DFT results

Compound; Symmetry; Case; Method; Result
cubic BaSnO3; Pm-3m; -; AMSET without the carriers' screening of phonons (r2SCAN's bands fitted to HSE06's, with spin-orbit coupling); "Fröhlich scattering fraction for holes in the impurity-free crystal at 900 K 98 %; AMSET p-type PF_best/PF_worst at 900 K and the optimal doping for the best axis 1.0; maximum p-type power factor along the best axis at 900 K from AMSET 6.1 μW/(cm K²); AMSET-predicted p-type electrical conductivity at a carrier density of 10¹⁹ cm⁻³ and T = 900 K 1 S/cm; AMSET carrier mobility at a p-type doping level of 10¹⁹ cm⁻³ and T = 900 K 1 cm2/V·s"
ZnAlSbTe; R3m; -; AMSET without the carriers' screening of phonons (r2SCAN's bands fitted to HSE06's, with spin-orbit coupling); "Fröhlich scattering fraction for holes in the impurity-free crystal at 900 K 86 %; AMSET p-type PF_best/PF_worst at 900 K and the optimal doping for the best axis 1.4; maximum p-type power factor along the best axis at 900 K from AMSET 24.8 μW/(cm K²); AMSET-predicted p-type electrical conductivity at a carrier density of 10¹⁹ cm⁻³ and T = 900 K 51 S/cm; AMSET carrier mobility at a p-type doping level of 10¹⁹ cm⁻³ and T = 900 K 32 cm2/V·s"
Y₅ScN₆; C2/m; -; AMSET without the carriers' screening of phonons (r2SCAN's bands fitted to HSE06's, with spin-orbit coupling); "Fröhlich scattering fraction for holes in the impurity-free crystal at 900 K 98 %; AMSET p-type PF_best/PF_worst at 900 K and the optimal doping for the best axis 1.1; maximum p-type power factor along the best axis at 900 K from AMSET 21.3 μW/(cm K²); AMSET-predicted p-type electrical conductivity at a carrier density of 10¹⁹ cm⁻³ and T = 900 K 18 S/cm; AMSET carrier mobility at a p-type doping level of 10¹⁹ cm⁻³ and T = 900 K 11 cm2/V·s"
InSbTeSe2; R3m; temperature: 900, bands: hse06, carriers: holes, doping: 19; AMSET without the carriers' screening of phonons (r2SCAN's bands fitted to HSE06's, with spin-orbit coupling); "Fröhlich scattering fraction for holes in the impurity-free crystal at 900 K 86 %; intrinsic hole–polar-phonon scattering rate at 900 K 234.9 per ps; AMSET thermopower at 900 K for 10¹⁹ cm⁻³ hole doping 378 μV/K"
NbFeSb; F-43m; -; AMSET without the carriers' screening of phonons (r2SCAN's bands fitted to HSE06's, with spin-orbit coupling); "Fröhlich scattering fraction for holes in the impurity-free crystal at 900 K 92 %; AMSET p-type PF_best/PF_worst at 900 K and the optimal doping for the best axis 1.0; maximum p-type power factor along the best axis at 900 K from AMSET 100.0 μW/(cm K²); AMSET-predicted p-type electrical conductivity at a carrier density of 10¹⁹ cm⁻³ and T = 900 K 25 S/cm; AMSET carrier mobility at a p-type doping level of 10¹⁹ cm⁻³ and T = 900 K 16 cm2/V·s"